Calculated properties

Compound  Space group  System  Functional  Remark  Result
Si0.5Ge0.5(100) bearing OH at the Si end and H at the Ge end of each dimer, zigzagging along the dimer row  -  band of the bend of GeH bonded to Ge and two Si (the lower in wavenumber of 2 such; one mode per cell) at the reacting site after the step O-H* + MoO2Cl2 → O-MoO2Cl* + HCl, 1.2 nm² surface cell  r2SCAN+rVV10  one random arrangement of the alloy; the product may have lower forms  harmonic frequency ω 552 cm^-1; harmonic freq. (deuterated, H → D) 395 cm^-1
α-quartz SiO2(0001) surface with 9.7 geminal silanols/nm²  -  band of the symmetric C-H stretch of CH3 bonded to Si (3 modes per cell) at the reacting site after the step O-H* + SiMe3(NMe2) → O-SiMe3* + HNMe2, 1.4 nm² surface cell  rev-vdW-DF2  the product may have lower forms  average interatomic distance in the bonds that stretch 1.103 Å
amorphous InGaZnO_x (In/Ga/Zn molar ratio 1/4/1)  -  O atom (bonded to 3 Ga and 1 Zn; to 2 Ga and 1 Zn without the defect; 3.65 Å from the defect) at an O vacancy holding two H (charge +2; as one H on metal and a hydroxyl; the missing O was bonded to 3 Ga; nearest metals Ga at 1.5 Å, Zn at 2.9 Å, Ga at 3.0 Å, Ga at 3.0 Å and Ga at 3.0 Å)  r2SCAN meta-GGA  not checked against measurements; a learned potential made the glass; includes a lasting rearrangement of the glass; without the cell's charged background, about 0.2 eV higher per unit of positive charge; with the core hole its sign may differ  initial-state ΔBE(O 1s) vs. the O mean in the defect-free film 0.24 eV; O 1s binding energy shift without final-state effects, relative to the same atom in the absence of the defect 0.65 eV
initially bare Ru(10-10), after adsorbing 4.4 I per nm²  -  removal of one surface atom as RuI3(g), 0.92 nm² cell  RPBE//r2SCAN+rVV10  not checked against measurements; an upper bound; r2SCAN+rVV10's magnetism here may be an artefact  E_removal (easiest site found, any ligands from the surface) 8.08 eV
the reaction Mo(PF3)4* → Mo(PF3)3* + PF3* on Mo/N-terminated β-Mo2N(001)  -  -  optB88-vdW//rev-vdW-DF2  this method puts whole depositions too far uphill  energy of reaction with all species adsorbed separately -0.02 eV
3-layer stack of α-In2Se3-type In2S3 (fourfold side down) in AbBcA BaAcB AbBcA stacking  -  registry given bottom first, anions in caps  DFT-LDA  not checked against measurements; rough, as the gap is nearly or fully closed  E_VBM − E_vac (top side) -7.176 eV; CBM energy referenced to the top-surface vacuum level -7.219 eV
monoclinic HfO2  P21/c  C on O's site next to Ca on Hf's site, in its lowest form at each charge  r2SCAN meta-GGA  the pair may not be bound; not checked against measurements  V_rel (q = -3, EF = VBM) 17.6 Å^3; relaxation volume (charge state -3, electron reservoir at the CBM) 15.0 Å^3
zinc telluride (ZnTe)  -  Ge dopant on a Te site, 1×10²⁰ cm⁻³ of defects in the -2 charge state, neglecting phonon-carrier scattering  PBEsol (partly with r2SCAN force constants) + T-matrix and Boltzmann transport  the same calculation in r2SCAN missed its lab check on dopants that give free carriers; the defect's scattering is probably a little low; the change in the bonds probably reaches beyond the atoms calculated  ⟨τph-def⁻¹⟩ at 0.5 THz (IFC perturbation only) 0.038 ns⁻¹; ⟨τph-def⁻¹⟩ at 1 THz (IFC perturbation only) 2.9 ns⁻¹; ⟨τph-def⁻¹⟩ at 1.5 THz (IFC perturbation only) 62 ns⁻¹; ⟨τph-def⁻¹⟩ at 2 THz (IFC perturbation only) 43 ns⁻¹
one Fe atom on a free-standing octahedral (1T) HfS2 monolayer missing one S atom from the upper face and a nearest S atom from the lower face  -  -  rev-vdW-DF2 on r2SCAN+rVV10 geometries  not checked against measurements  permeation barrier across the sheet, referenced to the landing site 1.30 eV
gas-phase dissociation In(SiMe3)Cl2 → In(SiMe3)Cl + Cl  -  -  CCSD(T)//ωB97X-D3(BJ)  not checked against measurements  dissociation energy at 0 K 3.95 eV
amorphous In2O3  -  O atom (bonded to 4 In; 4.00 Å from the defect) at interstitial H (charge -1; as a hydroxyl; nearest metals In at 2.6 Å, In at 2.7 Å, In at 2.7 Å, In at 2.9 Å and In at 3.5 Å)  HSE06 on r2SCAN geometries  such values missed their lab check; a learned potential made the glass; it may ionize in a larger cell; metals trap two of the electrons, and in HSE06 such forms are almost never as stable as charge +1; includes a lasting rearrangement of the glass; the sign means little, as η is near 1  ¹⁷O C_Q -2.96 MHz
zinc-blende GaP  F-43m  Mg on Ga's site next to Zn on Ga's site, charge -1, spin 1/2, about Cs symmetry, nucleus: P with 4 Ga at 2.36 to 2.37 Å, 7.54 Å from the atom with the most spin  HSE06 hybrid DFT  probably depends on the cell's size; the isotropic part lacks core polarization  A_iso(³¹P) 13.9 MHz; dipolar ³¹P hyperfine coupling T (A∥ = A_iso + 2T) 13.0 MHz
an adlayer of CH3 on Rh(100)  -  1.16 nm² cell  rev-vdW-DF2  a forced packing, past saturation  work function at an adsorbate density of 11.2 nm⁻² 4.59 eV; mean Bader charge per adsorbate at 11.2 per nm² -0.16 e
amorphous InGaZnO_x (In/Ga/Zn molar ratio 2/3/1)  -  O atom (bonded to 1 In and 2 Ga; 2.66 Å from the defect) at an O vacancy (charge +2; the missing O was bonded to 2 In and 1 Ga; nearest metals In at 2.1 Å, In at 2.4 Å, Ga at 2.8 Å, Ga at 3.1 Å and Zn at 3.3 Å)  r2SCAN meta-GGA  not checked against measurements; a learned potential made the glass; includes a lasting rearrangement of the glass; without the cell's charged background, about 0.2 eV higher per unit of positive charge; with the core hole its sign may differ  initial-state ΔBE(O 1s) vs. the O mean in the defect-free film 0.15 eV; O 1s binding energy shift without final-state effects, relative to the same atom in the absence of the defect 0.22 eV
Ni(CO)4 adsorbed on Al/Ni-terminated NiAl(110) precovered with 2.1 CH3CH(CH2)CH3 per nm²  -  0.94 nm² cell  rev-vdW-DF2  this method missed its lab check on clean surfaces; an adsorbed state may be short-lived  adsorption energy ΔE_ads (exothermic negative) -1.57 eV; ΔΔE_ads vs. clean surface (positive = weaker binding) 0.16 eV
β-Si3N4(0001) with 6.0 NH2 and 6.0 NH per nm²  -  band of the antisymmetric Hf-N stretch of NH2 bonded to Hf (mixed with the rock of NH2 bonded to Hf; the lower in wavenumber of 2 such; one mode per cell) at the reacting site after the step N-H* + N-Hf(NH2)3* → (N)2Hf(NH2)2* + NH3 (earlier: HfCl4 binds at N-H and loses Cl as HCl, then NH3 replaces the grafted group's Cl with NH2, releasing HCl (three times)), 1.5 nm² cell  GGA-PBEsol  the product may have lower forms  average interatomic distance in the bonds that stretch 2.100 Å
4H-CSi  #186  Al dopant on a Si site complexed with an Al dopant on a Si site, kk configuration on Si sites, total magnetic moment 2 μ_B for q = 0 and 1 μ_B for q = -1, metastable configuration for q = -1  r2SCAN meta-GGA  the spin is unsure; a lower electronic state was found; such values missed their lab check  energy released on relaxing charge state 0 from the equilibrium geometry of charge state -1 to its own 0.10 eV; Huang–Rhys factor S for relaxation in charge state 0 from the geometry of charge state -1 0.96; effective mode energy in charge state 0, one-dimensional 0/-1 configuration coordinate 51 meV; energy released on relaxing charge state -1 from the equilibrium geometry of charge state 0 to its own 0.10 eV; Huang–Rhys factor S for relaxation in charge state -1 from the geometry of charge state 0 0.98; effective mode energy in charge state -1, one-dimensional 0/-1 configuration coordinate 55 meV
gaseous Rh(acac)(cod)  -  name: (acetylacetonato)(1,5-cyclooctadiene)rhodium  binary-encounter-Bethe (BEB) theory on G0W0 levels//ωB97X-D3(BJ)  not checked against measurements  total electron-impact ionization cross section at 50 eV 43.9 Å²; total electron-impact ionization cross section at 70 eV 46.2 Å²; total electron-impact ionization cross section at 100 eV 45.0 Å²; total electron-impact ionization cross section at 200 eV 35.9 Å²; total electron-impact ionization cross section at 500 eV 21.2 Å²; total electron-impact ionization cross section at 1000 eV 12.9 Å²
gas-phase abstraction Co(EtCp)2 + H → Co(cyclo[C(CHCH3)CHCHCHCH])(EtCp) + H2  -  -  r2SCAN-D4//ωB97X-D3(BJ)  the same calculation in ωB97M-V missed its lab check on transition metals' reaction enthalpies  enthalpy of reaction at 298 K -78.7 kJ/mol
ferroelectric LiNbO3  R3c  Hf on Nb's site, with the pure elements as reservoirs  HSE06 hybrid DFT  a hybrid suits this metal reservoir poorly; not checked against measurements  defect formation energy ΔHD,q (q = +1, EF = EV) -0.76 eV
unsupported 6-cation-layer slab model of the rutile (P42/mnm) SnO2 (100) surface  -  (2×1) surface cell of 30 Å², 3 HF adsorbed per side  r2SCAN+rVV10  not checked against measurements  mean Bader charge of the cations in cation layer 1, counted inward from the surface and averaged over the two faces 2.65 e; mean Bader charge of the cations in cation layer 2, counted inward from the surface and averaged over the two faces 2.60 e; mean Bader charge of the cations in cation layer 3, counted inward from the surface and averaged over the two faces 2.60 e
CH3CH(CH3)NC(CH)NCH(CH3)CH3(ads) → CH3CH(CH3)NC(C)NCH(CH3)CH3(ads) + H(ads) on CoSi2(110) with mixed Co/Si termination  -  -  harmonic transition-state theory on optB88-vdW//rev-vdW-DF2  the same calculation in rev-vdW-DF2 missed its lab check on barriers  base-10 logarithm of the forward reaction rate constant in s⁻¹ at 200 °C 9.6; base-10 logarithm of the forward reaction rate constant in s⁻¹ at 300 °C 10.2; base-10 logarithm of the forward reaction rate constant in s⁻¹ at 400 °C 10.7; log10 of the reverse reaction rate per site in s⁻¹ at unit coverages and 300 °C 9.5
β-Ga2O3  C2/m  Ca on Ga's site next to In on Ga's site, charge 0, spin 1/2, on the Ga site with 6 O at a mean 2.00 Å and the Ga site with 6 O at a mean 2.00 Å, about C1 symmetry, nucleus: Ca with 6 O at 2.14 to 2.32 Å, part of the defect, 2.32 Å from the atom with the most spin  PBEsol on HSE06 geometries  the isotropic part lacks core polarization  isotropic ⁴³Ca hyperfine coupling a 1.90 MHz; anisotropic ⁴³Ca hyperfine constant b (A∥ = a + 2b) -0.17 MHz
gallium zinc oxide (amorphous, 1 Ga per 2 Zn)  -  O atom (bonded to 3 Ga; 2.47 Å from the defect) at an O vacancy with one H 3.8 Å away (charge -1; as H on metal; the missing O was bonded to 2 Ga and 1 Zn; the metals nearest to the vacant site are Zn at 1.7 Å, Ga at 1.8 Å, Zn at 2.1 Å, Zn at 2.4 Å and Zn at 2.8 Å)  r2SCAN meta-GGA  not checked against measurements; a learned potential made the glass; metals trap two of the electrons, and in HSE06 such forms are almost never as stable as charge +1; without the cell's charged background, about 0.2 eV higher per unit of positive charge; with the core hole its sign may differ  initial-state ΔBE(O 1s) vs. the O mean in the defect-free film 0.34 eV; O 1s binding energy shift without final-state effects, relative to the same atom in the absence of the defect 0.25 eV
atomic chlorine on the Si-terminated (011) surface of PtSi (lattice axes b < a < c), precovered with 5.1 Cl atoms per nm²  -  supercell area of 1.58 nm²  RPBE//rev-vdW-DF2  the same calculation in rev-vdW-DF2 missed its lab check on clean surfaces; the surface itself rearranges; the layer rearranges into a higher form than its reference, and a lower one may exist  adsorption energy ΔE_ads (exothermic negative) -1.76 eV; ΔΔE_ads vs. clean surface (positive = weaker binding) 1.73 eV
clean (10-10) facet of AlN  -  ordered monolayer of C6H6O (R-OH → RO* + H*, R = phenyl, H* on a surface anion), 4.32 molecules/nm², 2 per cell  rev-vdW-DF2  -  average number of bonds to the surface 1.5 per molecule; mean O_ads–Al_surf bond length 1.79 Å; C(molecule)–Al(surface) bond length 2.21 Å
amorphous InGaZnO4 of low density (5.24 g/cm³)  -  O atom (neighbours Ga at 1.83 Å (which has 4 O), In at 2.06 Å (5 O), In at 2.08 Å (6 O); 2.65 Å from the defect) at an O vacancy holding one H (charge -1; as H on metal; the missing O was bonded to 1 In, 1 Ga and 1 Zn; nearest metals Ga at 1.5 Å, Zn at 1.7 Å, In at 2.3 Å, Zn at 3.0 Å and Zn at 3.3 Å)  r2SCAN meta-GGA  such values missed their lab check; a learned potential made the glass; it may ionize in a larger cell; metals trap two of the electrons, and in HSE06 such forms are almost never as stable as charge +1  ¹⁷O C_Q 6.08 MHz; EFG asymmetry parameter η 0.10
O interstitial near the Si2N2O–Si(001) interface  -  4.4 Å from interface 1 in a-Si2N2O, bonded to 2 Si for q = 0 and to 3 Si for q = -2  TASK  one site in one model; includes a wider rearrangement of the stack; not converged with the cell's size; the same calculation in HSE06 missed its lab check  spacing of the (q/q−1) and (q+1/q) charge transition levels, U_eff = ε(q/q−1) − ε(q+1/q), at q = -1 -2.17 eV
reaction Al(Me-amd)I2* → Al(Me-amd)I* + I* on Al/Cu-terminated η2-CuAl(001) (axes b < c < a)  -  Me-amd: N,N'-dimethylacetamidinate  RPBE//rev-vdW-DF2  this method puts whole depositions too far uphill  energy of reaction with all species adsorbed separately -0.44 eV
bare (110) face of In0.5Ga0.5As  -  O atom (bonded to H and O) of intact adsorbed H2O2, adsorbate coverage of 0.69 per nm²  r2SCAN on r2SCAN+rVV10 geometries  the alloy is an ordered stand-in; at best metastable, as a reacted form is lower; less sure, as electrons probably drifted into a level that the hole pulls down  net Bader charge of the core-ionized oxygen atom, core-hole charge included -0.43 e; adsorbate Bader electron gain in the core-hole state (overstates charge transfer) 0.65
gallium zinc oxide (amorphous, 1 Ga per 1 Zn)  -  Zn atom (with a share of the trapped electrons; neighbours O at 1.93, 2.08 and 2.11 Å; nearest metal Ga at 2.39 Å; 1.62 Å from the defect) at an O vacancy with one H 2.4 Å away (charge -1; as H on metal; the missing O was bonded to 1 Ga and 2 Zn; the metals nearest to the vacant site are Ga at 1.4 Å, Zn at 1.6 Å, Zn at 1.7 Å, Ga at 3.3 Å and Ga at 3.4 Å)  LAK ΔSCF on r2SCAN geometries  not checked against measurements; a learned potential made the glass; metals trap two of the electrons; without the cell's charged background, about 0.2 eV higher per unit of positive charge  XPS chemical shift ΔEb of the Zn 2p level relative to its mean in the defect-free film 0.34 eV
Ru diffusion along the coincidence interface of Cu(111) with two sheets of graphene  -  surface cell ratio 12:13, relative rotation 16.1°, residual graphene strain -1.5% / -1.5%  rev-vdW-DF2  the same calculation in r2SCAN missed its lab check; an idealized interface  Arrhenius activation energy for diffusion along [-101], including any point-defect formation term 1.87 eV; Arrhenius activation energy for diffusion along [1-21], including any point-defect formation term 1.87 eV; change in diffusion activation energy from bulk to boundary (direction of lowest activation energy) -0.47 eV; effective boundary activation energy with segregation, Qgb + E_seg, minus the bulk activation energy (lowest-Q direction) -0.33 eV